DFT results

Calculations on Mo3 Nb1 W1 (space group Cmcm, No. 63) with DFT-r2SCAN yield a D(E) averaged from about 0.4 eV below to about 0.4 eV above EF of 0.448 states/eV per atom and a Γ-point frequency of the computational cell's topmost phonon branch of 264.6 1/cm. Calculations on C7 Ge4 Si1 (space group P3m1, No. 156) with DFT-HSE06 yield a D(E) averaged from about 0.4 eV below to about 0.4 eV above EF of 0.084 states/eV per atom.